Calculated properties

Compound & Symmetry & Theory & Result \\
\hline
Ga2Se5 & C2/c & a calculation of effective masses (r2SCAN on HSE06+D3's structure, without spin-orbit coupling) & distance from the electrons' edge to the other spin's 0.00 eV; electrons' distance to the next band at their edge 0.08 eV; holes' least distance to the next band, among the states near their edge 0.00 eV; hole mass in the lightest direction 0.62 mₑ; distance from the holes' edge to the other spin's 0.00 eV; holes' distance to the next band at their edge 0.00 eV \\
Zr3N4 & Pnma & a calculation of effective masses (r2SCAN on HSE06's structure, without spin-orbit coupling) & distance from the electrons' edge to the other spin's 0.00 eV; electrons' distance to the next band at their edge 0.11 eV; holes' least distance to the next band, among the states near their edge 0.16 eV; hole mass in the lightest direction 0.63 mₑ; hole mass in the heaviest direction 2.10 mₑ; distance from the holes' edge to the other spin's 0.00 eV \\
Zn$_{3}$MgTe$_{4}$ & No. 121 & a calculation of effective masses (r2SCAN on HSE06's structure, without spin-orbit coupling) & distance from the electrons' edge to the other spin's 0.00 eV; electrons' distance to the next band at their edge 0.90 eV; holes' least distance to the next band, among the states near their edge 0.00 eV; hole mass in the lightest direction 0.62 mₑ; hole mass in the heaviest direction 0.62 mₑ; distance from the holes' edge to the other spin's 0.00 eV \\
Al$_{2}$InKTe$_{4}$ & No. 97 & a calculation of effective masses (r2SCAN on HSE06's structure, without spin-orbit coupling) & distance from the electrons' edge to the other spin's 0.00 eV; electrons' distance to the next band at their edge 0.41 eV; holes' least distance to the next band, among the states near their edge 0.00 eV; hole mass in the lightest direction 1.28 mₑ; hole mass in the heaviest direction 2.35 mₑ; distance from the holes' edge to the other spin's 0.00 eV \\
InRbBr$_{4}$ & No. 52 & a calculation of effective masses (r2SCAN on HSE06's structure, without spin-orbit coupling) & distance from the electrons' edge to the other spin's 0.00 eV; electrons' distance to the next band at their edge 0.39 eV; holes' least distance to the next band, among the states near their edge 0.00 eV; hole mass in the lightest direction 2.70 mₑ; hole mass in the heaviest direction 12.02 mₑ; distance from the holes' edge to the other spin's 0.00 eV \\
AlGaCdSe$_{4}$ & No. 82 & a calculation of effective masses (r2SCAN on HSE06's structure, without spin-orbit coupling) & distance from the electrons' edge to the other spin's 0.00 eV; electrons' distance to the next band at their edge 1.48 eV; holes' least distance to the next band, among the states near their edge 0.00 eV; hole mass in the lightest direction 1.10 mₑ; hole mass in the heaviest direction 1.53 mₑ; distance from the holes' edge to the other spin's 0.00 eV \\